Computed values

With MACE-MPA-0 (machine-learned potential), we obtain for Sc2ZrIn [#139] a volume of 22.7 Å³/atom.
Calculations on In2SnTe [#122] with r2SCAN meta-GGA (remark: doubtful: the k-points may have missed a band edge, or a crossing of bands) yield a calculated gap between filled and empty levels of 0.019 eV.
Calculations on a (001) surface slab of FeCo6Ni2 (about 10 Å thick, orientation given in the ordered crystal's axes, with platinum in place of the outermost cobalt) with HSE06 hybrid DFT yield a density of states within about 0.2 eV of the Fermi level of 0.343 states/eV per atom, a spin polarisation near the Fermi level of -34.05 % and a largest spin moment on one atom of 3.299 μB.
With r2SCAN meta-GGA, we obtain for a neutral titanium-on-hafnium antisite (site 2 of 2) in Hf3TiC4 [#47] (supercell size: 32 atoms) a density of states within about 0.4 eV of the Fermi level of 0.130 states/eV per atom.
Calculations on Y3Ag3Si2Ge [P-62m] with PET-OMat-S (machine-learned potential) yield an elastic constant C44 of 61.91 GPa, a Poisson's ratio (Hill average) of 0.264, a longitudinal speed of sound in a polycrystal of 4.758 km/s, a transverse speed of sound in a polycrystal of 2.695 km/s and an elastic Debye temperature of 326.2 K.
With OFR2, we obtain for a neutral Sc-on-Al antisite in ScTaAl4 [F-43m] (24-atom cell, from the pure elements) a formation energy of 1.48 eV.
Calculations on La6Sn2Te3S [#2] with BEEF-vdW yield a density of states within about 0.4 eV of the Fermi level of 0.535 states/eV per atom.
Calculations on Ni2CoIn2 [#164] with r2SCAN meta-GGA yield a calculated band gap of 0.00 eV.